DFT results

AgLiNb2O6 (R3) was studied in MACE-MPA-0+D3(BJ) (machine-learned potential), where its formation energy equals -2.3 eV per atom.

Within PBE, NiPtTe2 (R3m) (remark: doubtful: it includes the strain energy of another functional's geometry) is found to have a formation energy of -0.1 eV per atom.

ordered NaAuSe0.5Te0.5 (P4mm) was studied in revPBE (remark: doubtful: it includes the strain energy of another functional's geometry), where its formation energy equals -0.4 eV per atom.

Within PBE, CuAu2Ge3 (P-3m1) is found to have a formation energy of 0.0 eV per atom.

Within AM05, W3GeSi5 (Cm) is found to have a formation energy of -0.4 eV per atom.

Within SevenNet-l3i5 (machine-learned potential), CsFeBr4 (P4/mmm) is found to have a formation energy of -0.9 eV per atom.

Within SevenNet-0 (machine-learned potential), V3HfN4 (Cmmm) is found to have a formation energy of -1.2 eV per atom.

zirconium monoarsenide (ZrAs) (Fm-3m) was studied in WC, where its formation energy equals -1.2 eV per atom.

Within LAK, 51R-carborundum (remark: doubtful: it includes the strain energy of another functional's geometry) is found to have a formation energy of -0.3 eV per atom. Experiment gives SiC (phase not stated) a formation enthalpy of -65.3 kJ/mol (298 K).

Within PBEsol, ordered Bi2Se1.5Te1.5 (C2) is found to have a formation energy of -0.2 eV per atom.

Nb2Ta2CN3 (P-6m2) was studied in SCAN (remark: doubtful: it includes the strain energy of another functional's geometry), where its formation energy equals -0.9 eV per atom.

Within PBE, ordered Hf0.25Zr0.75O2 (Amm2) (remark: doubtful: it includes the strain energy of another functional's geometry) is found to have a formation energy of -3.4 eV per atom.

Within r2SCAN, GaB4As5 (Cm) is found to have a formation energy of -0.1 eV per atom.

Au3AgS8 (Amm2) was studied in AM05 (remark: doubtful: it includes the strain energy of another functional's geometry), where its formation energy equals 0.2 eV per atom.

Cu6PtNi (Fm-3m) was studied in r2SCAN, where its formation energy equals 0.0 eV per atom.

Co3RuSi4 (R3) was studied in LDA, where its formation energy equals -0.7 eV per atom.

Within MACE-MPA-0 (machine-learned potential), Ti3Ca2BaO9 (Cmmm) is found to have a formation energy of -3.2 eV per atom.

Within PBE, Cu3Au-type Pt3Zn is found to have a formation energy of -0.3 eV per atom.

Hf3Co2Ge (Fd-3m) was studied in PBE, where its formation energy equals -0.5 eV per atom.

Within PBE, MgAlInO4 (R3m) is found to have a formation energy of -2.4 eV per atom.

Within rVV10, VNiP2S6 (C2) is found to have a formation energy of -0.5 eV per atom.

Within PBE, Hf2PbSrO6 (P4/mmm) is found to have a formation energy of -2.9 eV per atom.

zinc-blende CdSe (F-43m) was studied in PBE, where its formation energy equals -0.6 eV per atom. Experimentally, CdSe (P63mc) has a formation enthalpy of -144.8 kJ/mol.

Cd2CuO3 (Immm) was studied in MACE-MPA-0 (machine-learned potential), where its formation energy equals -0.9 eV per atom.